Si0.5Ge0.5(100), with OH on each dimer's Si and H on its Ge, on alternate sides of the row, after replacing 2.4 OH per nm² by Cl, 1.23 nm² supercell
functional: r2SCAN+rVV10
remark: one random arrangement of the alloy; this method missed its lab check on level shifts
shift of the vacuum level from the unmodified surface (against the potential deep in the slab): 0.70 eV

a rearranged form of amorphous HfO2 with F, after replacing 5.0 O per nm² by 2 F each, 1.20 nm² cell
functional: r2SCAN+rVV10
remark: a rebuilt layer, which a real surface needn't reach; one patch of a glass that a learned potential made
shift of the vacuum level from the unmodified surface (against the potential deep in the slab): 0.75 eV

restructured bare (010)-oriented beta-Ga2O3 surface after exchanging 5.1 × 10¹⁴ O atoms/cm² for 2 Br apiece, 1.37 nm² supercell
functional: HSE06//r2SCAN+rVV10
remark: a rebuilt layer, which a real surface needn't reach
shift of the vacuum level from the unmodified surface (against the potential deep in the slab): 0.08 eV

initially unpassivated, dimerized silicon (100) in the buckled p(2×2) structure, after adsorbing 13.5 chlorine atoms per nm², 1.18 nm² supercell
functional: RPBE//r2SCAN+rVV10
remark: a rebuilt layer, which a real surface needn't reach; r2SCAN+rVV10 missed its lab check on level shifts
shift of the vacuum level from the unmodified surface (against the potential deep in the slab): 0.71 eV

hydroxyl-terminated anatase TiO2(001) (4.7 μ1-OH nm⁻²) after HF adsorption at 0.8 nm⁻², 1.28 nm² supercell
functional: rev-vdW-DF2//r2SCAN+rVV10
remark: a rebuilt layer, which a real surface needn't reach
shift of the vacuum level from the unmodified surface (against the potential deep in the slab): -0.16 eV

initially bare GaN(10-10), after adsorbing 12.2 F per nm², 0.99 nm² cell
functional: RPBE//r2SCAN+rVV10
remark: a rebuilt layer, which a real surface needn't reach
shift of the vacuum level from the unmodified surface (against the potential deep in the slab): 1.88 eV

initially bare rutile SnO2(110), after adsorbing 7.0 HCl per nm², 1.29 nm² cell
functional: rev-vdW-DF2//r2SCAN+rVV10
remark: a rebuilt layer, which a real surface needn't reach; sensitive to the slab's thickness
shift of the vacuum level from the unmodified surface (against the potential deep in the slab): 0.33 eV

a rearranged form of amorphous SiO2 with F, after replacing 2.8 O per nm² by 2 F each, 1.45 nm² cell
functional: r2SCAN+rVV10
remark: one patch of a glass that a learned potential made
shift of the vacuum level from the unmodified surface (against the potential deep in the slab): 0.03 eV